| formula | system | theory | remark | result |
|---|---|---|---|---|
| AlHI<sub>2</sub>* → AlI<sub>2</sub>* + H* on Al/Ni-terminated NiAl(110) | - | harmonic transition-state theory on RPBE//rev-vdW-DF2 | - | log10 k<sub>f</sub>(200 °C) in s⁻¹ 13.0; log10 k<sub>f</sub>(300 °C) in s⁻¹ 13.1; log10 k<sub>f</sub>(400 °C) in s⁻¹ 13.1; 300 °C reverse rate constant per site at unit coverages, log10(k/s⁻¹) 11.5; log10 of the reaction probability per incident gas molecule at 300 °C 0.0 |
| adsorbed CF<sub>3</sub> on Rh(111) with preadsorbed CO at 4.0 per nm² | slab area 1.01 × 10⁻¹⁴ cm² per cell | optB88-vdW//rev-vdW-DF2 | the same calculation in rev-vdW-DF2 missed its lab check on clean surfaces | formation energy E<sub>f</sub> with respect to gaseous HF, CH<sub>4</sub> and H<sub>2</sub> 2.04 eV; change in adsorption energy relative to the clean surface (positive = weaker binding) 0.07 eV |
| AlN with 41.7% cation-site Er doping in the layered-hexagonal (h-BN-type) phase, layers held planar | stress-free, Al<sub>28</sub>Er<sub>20</sub>N<sub>48</sub> SQS supercell, one configuration | HSE06 on r2SCAN+rVV10 geometries | not checked against measurements | ΔE relative to wurtzite 153.2 meV per formula unit |
| bare β-Si3N4(10-10) | surface N atom (bonded to 2 Si, and to Hf of the adsorbate; level with the adsorbate-free surface's top heavy atom; one of 2 alike) beside reacted HfCl4 (split into Cl2Hf (on N and Si) and 2 × Cl (on Si)), coverage 0.76 per nm² | HSE06 ΔSCF on r2SCAN+rVV10 geometries | its lab check passed, but had no case like this; other products may be lower | N 1s binding energy (referenced to the vacuum level of the adsorbate-free surface, calibrated to one measured line) 403.21 eV; N 1s binding energy shift relative to the substrate peak -0.38 eV |
| perovskite SrHfO3 with 1 Y for Hf and 1 interstitial H in 8 formula units | lowest arrangement found, stress-free, space group P1, pseudocubic axes a ≤ b ≤ c, single domain at 0 K and fixed strain | r2SCAN+rVV10 with PBEsol's Born charges and ε∞ | not checked against measurements | differential permittivity along c averaged over fields from −1 to +1 MV/cm 31.0; induced polarization at 1 MV/cm in the stiffer direction along the c axis 2.58 μC cm⁻²; U<sub>stored</sub> (1 MV/cm, E ∥ c, stiffer polarity) 1.28 J/cm³; field-induced polarization at 1 MV/cm along c (softer field polarity) 2.74 μC cm⁻²; stored energy density at 1 MV/cm along c (softer field polarity) 1.39 J/cm³ |
| the aqueous conversion of [Mn(H2O)6]²⁺ (octahedral, sextet) to [Mn(H2O)7]²⁺ (capped trigonal prismatic, sextet) | balanced by liquid water | LC-ωPBE-D3(BJ)/SMD//B3LYP-D4 with no outer waters | not checked against measurements | Gibbs energy change under standard-state conditions at 25 °C 22.6 kJ mol⁻¹ |
| BHCl2 adsorbed on Cu(111) | - | detailed balance with unit sticking on rev-vdW-DF2 | this method missed its lab check on binding energies | desorption rate constant at 200 °C, log10(k/s⁻¹) 9.8; desorption rate constant at 300 °C, log10(k/s⁻¹) 10.9; desorption rate constant at 400 °C, log10(k/s⁻¹) 11.6 |
| octafluorocyclobutane adsorbed on bare bixbyite Y2O3(111) | coverage 0.52 per nm², intact | rev-vdW-DF2//r2SCAN+rVV10 | not checked against measurements | E<sub>ads</sub> (negative for stable adsorption) -0.49 eV |